Calculated properties

At the DFT-PBEsol level, TaNb2N3 (Cm) (under uniaxial strain of +0.75% in the [010] direction) shows a largest Ta–ligand distance in the first coordination shell of 2.220 angstrom and a mean ε_trans of -0.176 %.
According to DFT-PBE, TaW6 (Fmmm) (-2% biaxial strain in the (010) plane) has a largest Ta–ligand distance in the first coordination shell of 2.786 angstrom and an ε_⊥ (normal to the (010) plane) of 1.724 %.
At the DFT-r2SCAN level, ScPb2TaO6 (Pmm2) (under uniaxial strain of -1% in the [100] direction) shows a largest Ta–ligand distance in the first coordination shell of 2.012 angstrom and a mean ε_trans of 0.412 %.
According to DFT-r2SCAN, TaMo3N4 (P2/m) (under uniaxial strain of +1.5% in the [001] direction) has a largest Ta–ligand distance in the first coordination shell of 2.205 angstrom and a mean ε_trans of -0.384 %.
According to DFT-PBE, TaNb2VO10 (Pm) (under uniaxial strain of -1.2% in the [010] direction) has a largest Ta–ligand distance in the first coordination shell of 2.256 angstrom and a mean ε_trans of 0.381 %.
According to DFT-PBE, ScTaMo2 (P2/m) (biaxial ε_∥ = -2%, (001) plane) has a largest Ta–ligand distance in the first coordination shell of 3.330 angstrom and an ε_⊥ (normal to the (001) plane) of 2.253 %.
According to DFT-PBE, TiTa (Cmmm) (under uniaxial strain of +2.4% in the [100] direction) has a largest Ta–ligand distance in the first coordination shell of 2.846 angstrom and a mean ε_trans of -0.998 %.
According to DFT-PBE, TaNb5P6 (Imm2) (biaxial ε_∥ = +1.2%, (010) plane) has a largest Ta–ligand distance in the first coordination shell of 2.557 angstrom and an ε_⊥ (normal to the (010) plane) of -0.969 %.